Formula  Case  Functional  Remark  Thermochemical threshold energy at 0 K [eV]
gas-phase ion-pair formation e⁻ + Se(SiMe3)2 → Se(SiMe3)⁻ + SiMe3⁺ + e⁻  -  PBE0-D3(BJ)//ωB97X-D3(BJ)  not checked against measurements  7.37
gas-phase dissociative electron attachment e⁻ + GeMe2(OMe) → GeMe2⁻ + OCH3  -  ωB97M-V//ωB97X-D3(BJ)  not checked against measurements  2.10
dissociative electron capture by gaseous RuClBr₂ to give RuClBr + Br⁻  -  ωB97M-V//ωB97X-D3(BJ)  not checked against measurements  -1.48
gas-phase dissociative electron attachment e⁻ + 1,3,5-C6H3F3 → C6H2F3 (SMILES Fc1[c]c(F)cc(F)c1) + H⁻  parent molecule: 1,3,5-trifluorobenzene  PBE0-D3(BJ)//ωB97X-D3(BJ)  not checked against measurements  4.35
the gas-phase ion-pair formation e⁻ + MoH5 → MoH4⁺ (rearranged) + H⁻ + e⁻  -  CCSD(T)//ωB97X-D3(BJ)  not checked against measurements  9.34
the gas-phase ion-pair formation e⁻ + NEtMe → CH3NCHCH3⁺ + H⁻ + e⁻  parent molecule: ethylmethylaminyl radical  ωB97M-V//ωB97X-D3(BJ)  not checked against measurements  9.18
gas-phase dissociative ionization e⁻ + Co(allyl)(CO)2 → Co(CO)2⁺ + allyl + 2 e⁻  -  PBE0-D3(BJ)//ωB97X-D3(BJ)  not checked against measurements  9.29
gas-phase dissociative ionization e⁻ + RhCp(py) → Rh(py)⁺ (rearranged) + Cp + 2 e⁻  py: pyridine  ωB97M-V//ωB97X-D3(BJ)  not checked against measurements  9.69
the gas-phase ion-pair formation e⁻ + Ta(NEt)F3 → Ta(NEt)F2⁺ + F⁻ + e⁻  -  PBE0-D3(BJ)//ωB97X-D3(BJ)  not checked against measurements  11.06
gas-phase dissociative electron attachment e⁻ + BMe2(NCO) → BMe(NCO)⁻ + CH3  -  r²SCAN-D4//ωB97X-D3(BJ)  not checked against measurements  3.67
the gas-phase dissociative ionization e⁻ + GeCl4(NHMe2) → GeCl3(NHMe2) + Cl⁺ + 2 e⁻  -  r²SCAN-D4//ωB97X-D3(BJ)  not checked against measurements  16.20
the gas-phase dissociative ionization e⁻ + AlH(OiPr) → AlH + OiPr⁺ (rearranged) + 2 e⁻  -  PBE0-D3(BJ)//ωB97X-D3(BJ)  not checked against measurements  9.11
gas-phase electron-impact dissociative ionization e + GaH(OH) → Ga(OH)⁺ + H + 2e  -  B2GP-PLYP-D3(BJ)//ωB97X-D3(BJ)  not checked against measurements  10.56
ionizing electron collision that splits a free AsS molecule to give S + As⁺ + 2e  -  PBE0-D3(BJ)//ωB97X-D3(BJ)  not checked against measurements; an atom's spin-orbit lowering may be too small  13.82
dissociative electron capture by gaseous AlHF to give AlF + H⁻  -  PBE0-D3(BJ)//ωB97X-D3(BJ)  not checked against measurements  0.85
ionizing collision of an electron with a free MoCl₃(NH₂) molecule producing MoCl₂(NH₂) + Cl⁺ + 2e  -  CCSD(T)//ωB97X-D3(BJ)  not checked against measurements  16.21